Computed values

4H-carborundum, Se on the C site, on the hexagonal site of C, net spin 1 μB at charge +1 and 0 μB at charge 0
functional: DD-r2SCAN
remark: such values missed their lab check
relaxation energy in charge state +1, from the equilibrium geometry of charge state 0: 0.59 eV
electron–phonon coupling strength (Huang–Rhys factor) in charge state +1, from the geometry of charge state 0: 9.9
effective mode energy in charge state +1, one-dimensional +1/0 configuration coordinate: 55 meV
relaxation energy in charge state 0, from the equilibrium geometry of charge state +1: 0.39 eV
electron–phonon coupling strength (Huang–Rhys factor) in charge state 0, from the geometry of charge state +1: 6.3
effective mode energy in charge state 0, one-dimensional +1/0 configuration coordinate: 54 meV

wurtzite GaN [P63mc], Re on Ga's site, net spin 0 μB at charge +4 and 1 μB at charge +3
functional: HISS
remark: an unsure charge correction; such values missed their lab check
relaxation energy in charge state +4, from the equilibrium geometry of charge state +3: 0.69 eV
electron–phonon coupling strength (Huang–Rhys factor) in charge state +4, from the geometry of charge state +3: 14
effective mode energy in charge state +4, one-dimensional +4/+3 configuration coordinate: 45 meV
relaxation energy in charge state +3, from the equilibrium geometry of charge state +4: 0.72 eV
electron–phonon coupling strength (Huang–Rhys factor) in charge state +3, from the geometry of charge state +4: 14
effective mode energy in charge state +3, one-dimensional +4/+3 configuration coordinate: 46 meV

β-Ga2O3 [C2/m], W on Ga's site, on the Ga site with 6 O neighbours at a mean 2.00 Å, net spin 2 μB at charge +1 and 3 μB at charge 0
functional: r²SCAN
remark: one charge would lose its carrier to a band; from an extrapolated curve; such values missed their lab check
relaxation energy in charge state 0, from the equilibrium geometry of charge state +1: 0.74 eV
electron–phonon coupling strength (Huang–Rhys factor) in charge state 0, from the geometry of charge state +1: 15

diamond cubic elemental silicon [Fd-3m], interstitial Cr atom, net spin 5 μB at charge +1 and 4 μB at charge 0
functional: HSE
remark: one charge would lose its carrier to a band; depends on the cell's size; such values missed their lab check
relaxation energy in charge state +1, from the equilibrium geometry of charge state 0: 0.02 eV
electron–phonon coupling strength (Huang–Rhys factor) in charge state +1, from the geometry of charge state 0: 0.56
effective mode energy in charge state +1, one-dimensional +1/0 configuration coordinate: 30 meV
relaxation energy in charge state 0, from the equilibrium geometry of charge state +1: 0.01 eV
electron–phonon coupling strength (Huang–Rhys factor) in charge state 0, from the geometry of charge state +1: 0.51
effective mode energy in charge state 0, one-dimensional +1/0 configuration coordinate: 27 meV

monoclinic hafnium dioxide, Rh on the Hf site, net spin 3 μB at charge +2 and 2 μB at charge +1
functional: HISS
remark: the same atoms are lower as another defect; the spin is unsure; a lower electronic state was found; such values missed their lab check
relaxation energy in charge state +2, from the equilibrium geometry of charge state +1: 1.22 eV
electron–phonon coupling strength (Huang–Rhys factor) in charge state +2, from the geometry of charge state +1: 37
effective mode energy in charge state +2, one-dimensional +2/+1 configuration coordinate: 28 meV
relaxation energy in charge state +1, from the equilibrium geometry of charge state +2: 1.33 eV
electron–phonon coupling strength (Huang–Rhys factor) in charge state +1, from the geometry of charge state +2: 38
effective mode energy in charge state +1, one-dimensional +2/+1 configuration coordinate: 30 meV

alpha-quartz silicon(IV) oxide [P3221], S–vacancy defect pair (S_O–V_O), net spin 1 μB at charge +1 and 0 μB at charge 0, in a metastable form at charge 0
functional: r²SCAN
remark: one charge is never the lowest (negative U); such values missed their lab check
relaxation energy in charge state +1, from the equilibrium geometry of charge state 0: 1.38 eV
electron–phonon coupling strength (Huang–Rhys factor) in charge state +1, from the geometry of charge state 0: 33
effective mode energy in charge state +1, one-dimensional +1/0 configuration coordinate: 35 meV
relaxation energy in charge state 0, from the equilibrium geometry of charge state +1: 1.42 eV
electron–phonon coupling strength (Huang–Rhys factor) in charge state 0, from the geometry of charge state +1: 32
effective mode energy in charge state 0, one-dimensional +1/0 configuration coordinate: 37 meV

diamond-cubic Ge [Fd-3m], O on Ge's site, net spin 1 μB at charge -1 and 0 μB at charge -2
functional: DD-r2SCAN
remark: it has rearranged away from the named sites; such values missed their lab check
relaxation energy in charge state -1, from the equilibrium geometry of charge state -2: 0.12 eV
electron–phonon coupling strength (Huang–Rhys factor) in charge state -1, from the geometry of charge state -2: 9.6
effective mode energy in charge state -1, one-dimensional -1/-2 configuration coordinate: 13 meV
relaxation energy in charge state -2, from the equilibrium geometry of charge state -1: 0.12 eV
electron–phonon coupling strength (Huang–Rhys factor) in charge state -2, from the geometry of charge state -1: 9.6
effective mode energy in charge state -2, one-dimensional -1/-2 configuration coordinate: 12 meV

indium gallium zinc oxide (InGaZnO4) [P2/m], Tc on the Ga site, with its cations ordered, net spin 2 μB at charge +2 and 3 μB at charge +1
functional: HSE
remark: from an extrapolated curve; such values missed their lab check
relaxation energy in charge state +1, from the equilibrium geometry of charge state +2: 1.37 eV
electron–phonon coupling strength (Huang–Rhys factor) in charge state +1, from the geometry of charge state +2: 37

beta-trisilicon tetranitride, B–H defect pair (B_Si–H_i), net spin 1 μB at charge -1 and 0 μB at charge -2, in a metastable form at charge -1
functional: HSE
remark: it has rearranged away from the named sites; one charge is never the lowest (negative U); the pair isn't bound at some charges; such values missed their lab check
relaxation energy in charge state -1, from the equilibrium geometry of charge state -2: 0.85 eV
electron–phonon coupling strength (Huang–Rhys factor) in charge state -1, from the geometry of charge state -2: 10
effective mode energy in charge state -1, one-dimensional -1/-2 configuration coordinate: 73 meV
relaxation energy in charge state -2, from the equilibrium geometry of charge state -1: 0.95 eV
electron–phonon coupling strength (Huang–Rhys factor) in charge state -2, from the geometry of charge state -1: 11
effective mode energy in charge state -2, one-dimensional -1/-2 configuration coordinate: 82 meV

monoclinic zirconium oxide, S on the O site, on the O site with 3 Zr neighbours at a mean 2.09 Å, net spin 1 μB at charge +3 and 0 μB at charge +2, in a metastable form at charge +2
functional: HISS
remark: it has rearranged away from the named sites; one charge is never the lowest (negative U); such values missed their lab check
relaxation energy in charge state +3, from the equilibrium geometry of charge state +2: 1.11 eV
electron–phonon coupling strength (Huang–Rhys factor) in charge state +3, from the geometry of charge state +2: 27
effective mode energy in charge state +3, one-dimensional +3/+2 configuration coordinate: 36 meV
relaxation energy in charge state +2, from the equilibrium geometry of charge state +3: 1.20 eV
electron–phonon coupling strength (Huang–Rhys factor) in charge state +2, from the geometry of charge state +3: 28
effective mode energy in charge state +2, one-dimensional +3/+2 configuration coordinate: 37 meV

zinc-blende Si0.5Ge0.5, Si self-interstitial, an ordered alloy, net spin 1 μB at charge +1 and 0 μB at charge 0
functional: HSE
remark: one charge is never the lowest (negative U); such values missed their lab check
relaxation energy in charge state +1, from the equilibrium geometry of charge state 0: 0.27 eV
relaxation energy in charge state 0, from the equilibrium geometry of charge state +1: 0.43 eV

α-aluminium oxide, interstitial Ru atom, net spin 2 μB at charge 0 and 1 μB at charge -1
functional: HSE
remark: the spin is unsure; a lower electronic state was found; one charge is never the lowest (negative U); from an extrapolated curve; such values missed their lab check
relaxation energy in charge state -1, from the equilibrium geometry of charge state 0: 3.37 eV